Calculated properties

HSE06 hybrid DFT run on antiferrodistortive strontium titanate, vacancy–vacancy complex (V_O–V_Sr), charge +1, spin 1/2, on the O site with 4 Sr and 2 Ti at a mean 2.49 Å, about C1 symmetry, nucleus: O with 2 Ti at 1.93 to 2.30 Å and 3 Sr at 2.58 to 2.94 Å, with the most spin, mean of 2 alike (remark: this charge is never the stable one; some of the distortion may be the host's own) finished: ¹⁷O A_iso = -47.8 MHz, anisotropic ¹⁷O hyperfine coupling constant b (A∥ = a + 2b) = -76.2 MHz, ¹⁷O CQ = -7.67 MHz, electric field gradient asymmetry parameter = 0.26, N↑ − N↓ in the atom's Voronoi cell = 0.484 electrons, atomic s spin population ρs (PAW sphere) = 0.009 electrons
r2SCAN meta-GGA run on β-silicon nitride, substitutional carbon impurity at the nitrogen site, charge 0, C3h symmetry, atom: the defect's C, with 3 Si as neighbours finished: on-site force constant along the stiffest axis (all other atoms fixed) = 36.2 eV/Å², middle eigenvalue of the on-site force-constant matrix with all other atoms held fixed = 36.2 eV/Å², on-site force constant along the softest direction (all other atoms fixed) = 8.34 eV/Å²
r2SCAN+rVV10 run on bare Ru(0001), reaction triazole → C2H2N3* + H* (by C-H scission; triazole = 1,2,4-triazole), 1.01 nm² cell finished: Bader partial charge on the reacting Ru atom in the transition-state structure = -0.04 e, Bader partial charge on the reacting C atom in the transition-state structure = 0.91 e, Bader partial charge on the reacting H atom in the transition-state structure = 0.11 e
harmonic transition-state theory on r2SCAN+rVV10//rev-vdW-DF2 run on CH3CH2O(a) → CH3CHO(a) + H(a) on the Mo(110) facet (remark: the same calculation in rev-vdW-DF2 missed its lab check on barriers) finished: log10 kf(200 °C) in s⁻¹ = 5.8, log10 kf(300 °C) in s⁻¹ = 7.0, log10 kf(400 °C) in s⁻¹ = 7.9, common logarithm of the rate constant of the back reaction in s⁻¹ per site, at 300 °C and unit coverages = 4.0